According to r²SCAN+rVV10, the (001) surface of AsSe2 in C2/m (ending in Se over AsSe) has a mean tensile surface stress averaged over directions of 0.3 N/m.
At the r²SCAN level, a (310)-oriented cubic perovskite lead(II) titanate surface (top layer half a layer of O, then PbTiO) shows a mean tensile surface stress averaged over directions of 1.5 N/m.